Computed values

HSE06 gives the (11-20) surface of ordered Mg0.5Zn0.5O [R3m] (slab thickness = 8.2 Å) an EA of 3.29 eV.
PBE predicts that a neutral Ru vacancy in RuCuAl4 [R-3m] (24-atom cell) has an average outward displacement of the defect's nearest neighbors of 0.011 Å and a maximum host-atom displacement of 0.023 Å.
LAK gives K2NbSbO6 [Fm-3m] a computed largest spacing between adjacent energy levels near the Fermi level of 2.732 eV and a computed E_gap (HOMO-LUMO) of 2.732 eV.
AM05 gives the (100) surface of TiVO4 [Cmmm] (slab thickness = 13.0 Å) (remark: doubtful: it includes the strain energy of another functional's geometry) a surface formation energy of 0.47 J/m^2.
rev-vdW-DF2 predicts that a neutral Mo-on-S antisite (site 3 of 3) in WMoS3Te [P3m1] (24-atom cell) has an average outward displacement of the defect's nearest neighbors of -0.065 Å and a maximum host-atom displacement of 0.068 Å.
PBE+D3(BJ) predicts that CuGaSTe [Pm] has a mean layer spacing of 8.267 Å.
PET-MAD-S 1.6 (machine-learned potential) predicts that the (100) surface of HgIn2 [I4/mmm] (slab thickness = 8.6 Å) has a surface formation energy of 0.38 J/m^2.
LDA predicts that ordered W0.5Mo0.5Te2 [Cm] (remark: doubtful: it includes the strain energy of another functional's geometry) has a ΔEf of -0.18 eV per atom.